Ba₄Sb₂O (I4mm) | r2SCAN (remark: signs depend on the cell's orientation) | NLO coefficient d33 39.9 pm/V | NLO coefficient d31 -16.5 pm/V
GaSe2 (P1) | r2SCAN (remark: signs depend on the cell's orientation) | NLO coefficient d31 54.2 pm/V | NLO coefficient d13 -35.6 pm/V | NLO coefficient d16 -32.7 pm/V | NLO coefficient d33 20.9 pm/V